Calculated properties

## YZr3N4 (No. 65)
r2SCAN meta-GGA results
interband ε2 at 0.5 eV: 32
interband ε2 at 0.75 eV: 11
interband ε2 at 1 eV: 5.0
interband ε2 at 1.25 eV: 2.3
interband ε2 at 1.5 eV: 1.3
interband ε2 at 2 eV: 0.56

## NiRhZnIn (No. 47)
r2SCAN meta-GGA results
interband ε2 at 3 eV: 7.3
interband ε2 at 5 eV: 9.6

## La2Pd4InP3 (No. 115)
r2SCAN meta-GGA results
interband ε2 at 0.5 eV: 78
interband ε2 at 0.75 eV: 35
interband ε2 at 1 eV: 23
interband ε2 at 1.25 eV: 16
interband ε2 at 1.5 eV: 12
interband ε2 at 2 eV: 14

## Zr10RhSb5 (No. 97)
r2SCAN meta-GGA results
interband ε2 at 3 eV: 11
interband ε2 at 5 eV: 10

## Sc4Ni2RhZn (No. 166)
r2SCAN meta-GGA results
interband ε2 at 3 eV: 8.9
interband ε2 at 5 eV: 8.8

## VGa2Al (No. 119)
r2SCAN meta-GGA results
interband ε2 at 0.5 eV: 14
interband ε2 at 0.75 eV: 15
interband ε2 at 1 eV: 15
interband ε2 at 1.25 eV: 16
interband ε2 at 1.5 eV: 20
interband ε2 at 2 eV: 22

## Sr3YAg4 (No. 123)
r2SCAN meta-GGA results
interband ε2 at 0.5 eV: 45
interband ε2 at 0.75 eV: 18
interband ε2 at 1 eV: 11
interband ε2 at 1.25 eV: 7.1
interband ε2 at 1.5 eV: 5.1
interband ε2 at 2 eV: 6.3

## Tb3Ni7B2 (No. 194)
r2SCAN meta-GGA results
interband ε2 at 3 eV: 14
interband ε2 at 5 eV: 6.9